{"compound": "the gas-phase ion-pair formation e⁻ + IrO2(OH) → IrO2⁺ + OH⁻ + e⁻", "method": "ωB97M-V//ωB97X-D3(BJ)", "remark": "not checked against measurements", "thermochemical threshold energy at 0 K [eV]": 12.37}
{"compound": "dissociative electron capture by gaseous SnBr2I to give SnBrI + Br⁻", "method": "r2SCAN-D4//ωB97X-D3(BJ)", "remark": "not checked against measurements", "thermochemical threshold energy at 0 K [eV]": -1.61}
{"compound": "gas-phase dissociative ionization e⁻ + MgEt(OH) → MgEt + OH⁺ + 2 e⁻", "method": "PBE0-D3(BJ)//ωB97X-D3(BJ)", "remark": "not checked against measurements", "thermochemical threshold energy at 0 K [eV]": 17.39}
{"compound": "gas-phase dissociative ionization e⁻ + CH2NMe2 → NMe2 + CH2⁺ + 2 e⁻", "system": "parent molecule: dimethylaminomethyl radical", "method": "PBE0-D3(BJ)//ωB97X-D3(BJ)", "remark": "not checked against measurements", "thermochemical threshold energy at 0 K [eV]": 14.54}
{"compound": "Cl atom elimination from PtCl4 upon gas-phase electron capture to leave the PtCl3⁻ anion", "method": "ωB97M-V//ωB97X-D3(BJ)", "remark": "not checked against measurements", "thermochemical threshold energy at 0 K [eV]": -2.66}
{"compound": "gas-phase ion-pair dissociation e⁻ + RuCl4 → RuCl3⁺ + Cl⁻ + e⁻", "method": "r2SCAN-D4//ωB97X-D3(BJ)", "remark": "not checked against measurements; a ground state's spin is unsure", "thermochemical threshold energy at 0 K [eV]": 8.29}
{"compound": "the gas-phase dissociative ionization e⁻ + TiCp(OMe) → Ti(OMe) + Cp⁺ + 2 e⁻", "method": "PBE0-D3(BJ)//ωB97X-D3(BJ)", "remark": "not checked against measurements; a ground state's spin is unsure", "thermochemical threshold energy at 0 K [eV]": 12.74}
{"compound": "gas-phase ion-pair dissociation e⁻ + CHClI → CHCl⁺ + I⁻ + e⁻", "method": "ωB97M-V//ωB97X-D3(BJ)", "remark": "not checked against measurements", "thermochemical threshold energy at 0 K [eV]": 8.46}
{"compound": "gas-phase dissociative electron attachment e⁻ + GeMe2(OMe)2 → GeMe2(OMe) + OCH3⁻", "method": "B2GP-PLYP-D3(BJ)//ωB97X-D3(BJ)", "remark": "not checked against measurements", "thermochemical threshold energy at 0 K [eV]": 2.59}
{"compound": "gas-phase ion-pair dissociation e⁻ + SF4Cl → SF4⁺ + Cl⁻ + e⁻", "method": "ωB97M-V//ωB97X-D3(BJ)", "remark": "not checked against measurements", "thermochemical threshold energy at 0 K [eV]": 8.32}
{"compound": "Cl atom elimination from TiCl3(OSiH3) upon gas-phase electron capture to leave the TiCl2(OSiH3)⁻ anion", "method": "r2SCAN-D4//ωB97X-D3(BJ)", "remark": "not checked against measurements", "thermochemical threshold energy at 0 K [eV]": 2.79}
{"compound": "gas-phase dissociative electron attachment e⁻ + WPhF5 → WPhF4⁻ + F", "method": "r2SCAN-D4//ωB97X-D3(BJ)", "remark": "not checked against measurements", "thermochemical threshold energy at 0 K [eV]": 2.50}
{"compound": "dissociative electron capture by gaseous AsHF to give AsF + H⁻", "method": "r2SCAN-D4//ωB97X-D3(BJ)", "remark": "not checked against measurements", "thermochemical threshold energy at 0 K [eV]": 2.10}
{"compound": "the gas-phase dissociative ionization e⁻ + La(OH)2 → La(OH)⁺ + OH + 2 e⁻", "method": "CCSD(T)//ωB97X-D3(BJ)", "remark": "not checked against measurements", "thermochemical threshold energy at 0 K [eV]": 10.62}
{"compound": "gas-phase ion-pair formation e⁻ + TaCl3(OMe) → TaCl3⁻ + OCH3⁺ (rearranged) + e⁻", "method": "B2GP-PLYP-D3(BJ)//ωB97X-D3(BJ)", "remark": "not checked against measurements; a ground state's spin is unsure", "thermochemical threshold energy at 0 K [eV]": 10.56}
{"compound": "gas-phase ion-pair formation e⁻ + InHMe2 → InMe2⁺ + H⁻ + e⁻", "method": "B2GP-PLYP-D3(BJ)//ωB97X-D3(BJ)", "remark": "not checked against measurements", "thermochemical threshold energy at 0 K [eV]": 8.19}
{"compound": "gas-phase EI fragmentation ScCl3(AsH3) + e⁻ → [ScCl2(AsH3)]⁺ + Cl + 2e⁻", "method": "B2GP-PLYP-D3(BJ)//ωB97X-D3(BJ)", "remark": "not checked against measurements", "thermochemical threshold energy at 0 K [eV]": 11.59}
{"compound": "gas-phase ion-pair formation e⁻ + Ir(Me-amd)(cod) → Ir(Me-amd)⁻ (rearranged) + cod⁺ + e⁻", "system": "Me-amd: N,N'-dimethylacetamidinato, cod: 1,5-cyclooctadiene", "method": "ωB97M-V//ωB97X-D3(BJ)", "remark": "not checked against measurements; includes a large, rough spin-orbit shift", "thermochemical threshold energy at 0 K [eV]": 12.59}
{"compound": "gas-phase ion-pair formation e⁻ + AlH(nBu) → Al(nBu)⁺ + H⁻ + e⁻", "method": "ωB97M-V//ωB97X-D3(BJ)", "remark": "not checked against measurements", "thermochemical threshold energy at 0 K [eV]": 8.31}
{"compound": "O⁺ fragment ion production via e⁻ + RuOBr2 → RuBr2 + O⁺ + 2e⁻ in the gas phase", "method": "PBE0-D3(BJ)//ωB97X-D3(BJ)", "remark": "not checked against measurements; a ground state's spin is unsure", "thermochemical threshold energy at 0 K [eV]": 17.94}
{"compound": "reaction LaO(OH)(g) + e⁻ → LaO(g) + OH⁻(g)", "method": "B2GP-PLYP-D3(BJ)//ωB97X-D3(BJ)", "remark": "not checked against measurements", "thermochemical threshold energy at 0 K [eV]": 2.94}
{"compound": "the gas-phase dissociative ionization e⁻ + MoH2Cl → MoH2⁺ (rearranged) + Cl + 2 e⁻", "method": "B2GP-PLYP-D3(BJ)//ωB97X-D3(BJ)", "remark": "not checked against measurements", "thermochemical threshold energy at 0 K [eV]": 10.94}
{"compound": "gas-phase reaction e + BCl(NH2)2 → NH2⁺ + BCl(NH2) + 2e", "method": "CCSD(T)//ωB97X-D3(BJ)", "remark": "not checked against measurements", "thermochemical threshold energy at 0 K [eV]": 16.60}
{"compound": "dissociative electron capture by gaseous GeBr4 to give GeBr3 + Br⁻", "method": "PBE0-D3(BJ)//ωB97X-D3(BJ)", "remark": "not checked against measurements", "thermochemical threshold energy at 0 K [eV]": -0.24}
{"compound": "gas-phase dissociative ionization e⁻ + HfCl3(SMe) → HfCl3⁺ + SMe + 2 e⁻", "method": "B2GP-PLYP-D3(BJ)//ωB97X-D3(BJ)", "remark": "not checked against measurements", "thermochemical threshold energy at 0 K [eV]": 11.71}
{"compound": "BCl2⁺ + BCl2⁻ channel in electron-impact dissociation of gas-phase B2Cl4", "system": "parent molecule: diboron tetrachloride", "method": "CCSD(T)//ωB97X-D3(BJ)", "remark": "not checked against measurements", "thermochemical threshold energy at 0 K [eV]": 10.22}
{"compound": "gas-phase dissociative ionization e⁻ + AsH2Et → AsH2 + C2H5⁺ + 2 e⁻", "method": "CCSD(T)//ωB97X-D3(BJ)", "remark": "not checked against measurements", "thermochemical threshold energy at 0 K [eV]": 10.63}
{"compound": "gas-phase dissociative electron attachment e⁻ + BH(OMe)2 → BH(OMe) + OCH3⁻", "method": "ωB97M-V//ωB97X-D3(BJ)", "remark": "not checked against measurements", "thermochemical threshold energy at 0 K [eV]": 4.36}
{"compound": "gas-phase dissociative electron attachment e⁻ + AlH2(OtBu) → AlH2⁻ + OtBu", "method": "CCSD(T)//ωB97X-D3(BJ)", "remark": "not checked against measurements", "thermochemical threshold energy at 0 K [eV]": 3.99}
{"compound": "gas-phase dissociative ionization e⁻ + Mo(Me-amd) → Mo + Me-amd⁺ (rearranged) + 2 e⁻", "system": "Me-amd: N,N'-dimethylacetamidinato", "method": "ωB97M-V//ωB97X-D3(BJ)", "remark": "not checked against measurements", "thermochemical threshold energy at 0 K [eV]": 10.87}
{"compound": "the gas-phase dissociative electron attachment e⁻ + GaH2Et → GaH2⁻ + C2H5", "method": "CCSD(T)//ωB97X-D3(BJ)", "remark": "not checked against measurements", "thermochemical threshold energy at 0 K [eV]": 1.86}
{"compound": "Cl⁺ fragment ion production via e⁻ + TaOCl → TaO + Cl⁺ + 2e⁻ in the gas phase", "method": "ωB97M-V//ωB97X-D3(BJ)", "remark": "not checked against measurements; a ground state's spin is unsure; spin-contaminated; lacks the spin-orbit correction", "thermochemical threshold energy at 0 K [eV]": 17.45}